1. 3R-molybdenum diselenide (R3m), sheet, thickness 1 layer: PW91 electron affinity (EA) 3.79 eV
2. MoTe4Br, neutral Mo vacancy in a sheet, 36-atom cell: HSE06@PBE electron affinity (EA) 3.92 eV
3. MoWSe₄ (C2/m), sheet, thickness 1 layer: DFT-LDA electron affinity (EA) 4.03 eV
4. Pb₃C₂Ge (11-20) (P3m1), 5.9-Å-thick slab: r²SCAN electron affinity (EA) 3.71 eV